Computed values

Mg3FeO4 (C2/m) by r2SCAN+U -> formation energy -2.64 eV/atom
Bi2Ge7Te10 (R3m) by r2SCAN+rVV10 -> formation energy -0.08 eV/atom
Cu2As2Te3I2 (P-3m1) by r2SCAN+rVV10 -> formation energy -0.07 eV/atom
Sr3Al2P4 (C2/c) by HSE06 -> formation energy -1.13 eV/atom
Tl3As2Cl9 (P-1), ISPIN = 1 by r2SCAN+rVV10 -> formation energy -0.99 eV/atom
CsMn2F6 (Fd-3m) by r2SCAN -> formation energy -2.99 eV/atom
ScHI (R-3m) by vdW-DF3-opt2 -> formation energy -0.96 eV/atom
Sr2RhH5 (P4/nmm) by r2SCAN+rVV10 -> formation energy -0.67 eV/atom
NbS2Cl2 (C2/m) by r2SCAN -> formation energy -1.24 eV/atom
bismuth nitride (P4/nmm) by r2SCAN+rVV10 -> formation energy 0.53 eV/atom
MnFePt2 (P4/mmm) by PBE -> formation energy -0.34 eV/atom
ThCI3 (C2/m) by r2SCAN+rVV10 -> formation energy -0.91 eV/atom
LaSeS (P21/c) by r2SCAN -> formation energy -2.05 eV/atom
Li3Mg2CuTl (R3m) by r2SCAN -> formation energy -0.12 eV/atom
Na3Mn2FeSb3 (Cmme) by r2SCAN -> formation energy -0.40 eV/atom
LuFe2HfO6 (P1) by r2SCAN+U -> formation energy -2.79 eV/atom
AgMn2O4 (Imma) by r2SCAN+U -> formation energy -1.52 eV/atom
La8Co2Si5 (P1) by r2SCAN -> formation energy -0.52 eV/atom
CaZnOS (R3m) by r2SCANh -> formation energy -2.10 eV/atom
AgMo6Se8 (R-3) by r2SCAN -> formation energy -0.56 eV/atom
LiAg2F6 (Pc) by r2SCAN -> formation energy -1.66 eV/atom
K4IrO3Te (P4_2/mmc) by r2SCAN -> formation energy -1.17 eV/atom
VFe (Pm-3m), ISPIN = 1 by PBE -> formation energy -0.09 eV/atom
KNa2VO4 (Cmcm) by r2SCAN -> formation energy -2.35 eV/atom